First-principles data

r²SCAN+rVV10 predicts that C22H24CdCl2N8O2S2 (P-1) has a valence-band separation Ev1 − Ev2 of 0.00 eV. r²SCAN+rVV10 predicts that SiSe2 (I4/mcm) has a valence-band separation Ev1 − Ev2 of 1.55 eV. r2SCAN predicts that tetragonal Ba2O6TaY has a valence-band separation Ev1 − Ev2 of 0.00 eV. r2SCAN predicts that CuGeHo3S7 (P6_3) has a valence-band separation Ev1 − Ev2 of 0.00 eV. r²SCAN+rVV10 gives C5H8NO3PS (P2_1/c) a valence-band separation Ev1 − Ev2 of 0.00 eV. r2SCAN gives Ag2F6Hf (P-62m) a valence-band separation Ev1 − Ev2 of 0.00 eV. r2SCAN gives Li2Si2Sr3 (Pbcm) a valence-band separation Ev1 − Ev2 of 0.13 eV. r²SCAN+rVV10 predicts that PaPdSe3Tl (Cmcm) has a valence-band separation Ev1 − Ev2 of 0.00 eV. r²SCAN+rVV10 gives LiMgPSe4 (I-4) a valence-band separation Ev1 − Ev2 of 0.32 eV. r²SCAN+rVV10 predicts that HgMg2Se3 (Cc) has a valence-band separation Ev1 − Ev2 of 0.01 eV. r²SCAN+rVV10 predicts that C5H11NO2 (Pnma) has a valence-band separation Ev1 − Ev2 of 0.00 eV. r2SCAN predicts that Cs2F4MoO2 (Cmc2_1) has a valence-band separation Ev1 − Ev2 of 0.00 eV. r2SCAN gives CuSbOS (P4/nmm) a valence-band separation Ev1 − Ev2 of 0.69 eV. r²SCAN+rVV10 predicts that CeCuKTe3 (Cmcm) has a valence-band separation Ev1 − Ev2 of 0.03 eV. r²SCAN+rVV10 gives Br9C2Dy5 (P2_1/c) a valence-band separation Ev1 − Ev2 of 0.00 eV. r2SCAN predicts that Ba4O9Ta2 (P-3c1) has a valence-band separation Ev1 − Ev2 of 0.00 eV. r²SCAN+rVV10 gives C10H24AlNO (P-1) a valence-band separation Ev1 − Ev2 of 0.11 eV. r2SCAN predicts that BaO4Y2 (Pnma) has a valence-band separation Ev1 − Ev2 of 0.00 eV. r²SCAN+rVV10 gives C12H10N6 (P-1) a valence-band separation Ev1 − Ev2 of 0.00 eV. r²SCAN+rVV10 gives HgI6Tl4 (P4/mnc) a valence-band separation Ev1 − Ev2 of 0.13 eV. r2SCAN gives GeNa4O4 (P-1) a valence-band separation Ev1 − Ev2 of 0.00 eV. r2SCAN gives O9Rb2Si4 (P6_3/m) a valence-band separation Ev1 − Ev2 of 0.00 eV. r²SCAN+rVV10 predicts that Ba3Bi3In (P6_3/m) has a valence-band separation Ev1 − Ev2 of 0.06 eV. r²SCAN+rVV10 gives Cd3ClI2P (Pm) a valence-band separation Ev1 − Ev2 of 0.06 eV. r2SCAN predicts that GeNa2OSe2 (Cmc2_1) has a valence-band separation Ev1 − Ev2 of 0.31 eV. r2SCAN gives H2KRb (R-3m) a valence-band separation Ev1 − Ev2 of 0.36 eV. r²SCAN+rVV10 gives RbTlGeOSeS (C2/m) a valence-band separation Ev1 − Ev2 of 0.01 eV. r2SCAN predicts that Er3Ga5O12 (Ia-3d) has a valence-band separation Ev1 − Ev2 of 0.00 eV. r2SCAN predicts that SmTbO2Se (P3m1) has a valence-band separation Ev1 − Ev2 of 0.00 eV. r²SCAN+rVV10 predicts that Fr4KCl5 (Immm) has a valence-band separation Ev1 − Ev2 of 0.00 eV. r²SCAN+rVV10 predicts that C14H10Cl2Fe2O4Si (C2/c) has a valence-band separation Ev1 − Ev2 of 0.00 eV. r²SCAN+rVV10 gives C19H15N3O3 (P-1) a valence-band separation Ev1 − Ev2 of 0.00 eV.